Computed values

compound & system & theory & remark & result \\
\hline
gaseous SnMeCl3 & name: trichloro(methyl)tin & r2SCAN-D4//ωB97X-D3(BJ) & not checked against measurements & vertical ionization energy 10.59 eV; adiabatic ionization energy 10.18 eV; vertical electron affinity 0.42 eV; adiabatic electron affinity 1.89 eV; anion vertical detachment energy 3.12 eV \\
gaseous BCl(NH3) & name: amminechloroboron & ωB97M-V//ωB97X-D3(BJ) & not checked against measurements & vertical ionization energy 7.28 eV; adiabatic ionization energy 6.64 eV \\
gaseous NHCl & name: chlorohydridonitrogen & B2GP-PLYP-D3(BJ)//ωB97X-D3(BJ) & not checked against measurements & vertical ionization energy 10.75 eV; vertical electron affinity 1.00 eV; adiabatic electron affinity 1.20 eV; anion vertical detachment energy 1.34 eV \\
gaseous MoFCl4 & name: tetrachlorofluoromolybdenum & B2GP-PLYP-D3(BJ)//ωB97X-D3(BJ) & not checked against measurements & vertical ionization energy 9.11 eV; adiabatic ionization energy 9.02 eV; vertical electron affinity 3.51 eV; adiabatic electron affinity 3.89 eV; anion vertical detachment energy 4.06 eV \\
gaseous SiMe(OH)2 & name: dihydroxo(methyl)silicon & PBE0-D3(BJ)//ωB97X-D3(BJ) & not checked against measurements & vertical ionization energy 7.73 eV; adiabatic ionization energy 6.39 eV; vertical electron affinity 0.35 eV; adiabatic electron affinity 0.92 eV; anion vertical detachment energy 1.52 eV \\
gaseous BMe2(OSiMe3) & name: dimethyl(trimethylsiloxy)borane & B2GP-PLYP-D3(BJ)//ωB97X-D3(BJ) & not checked against measurements & vertical ionization energy 9.77 eV; adiabatic ionization energy 9.01 eV \\
gaseous GeF2Br & name: bromodifluorogermyl radical & r2SCAN-D4//ωB97X-D3(BJ) & not checked against measurements & vertical ionization energy 10.35 eV; adiabatic ionization energy 9.28 eV; vertical electron affinity 2.83 eV; adiabatic electron affinity 3.67 eV; anion vertical detachment energy 4.18 eV \\
gaseous InCl(OiPr) & name: chloro(isopropoxo)indium & B2GP-PLYP-D3(BJ)//ωB97X-D3(BJ) & not checked against measurements & vertical ionization energy 8.32 eV; vertical electron affinity 2.28 eV; adiabatic electron affinity 2.99 eV; anion vertical detachment energy 3.46 eV \\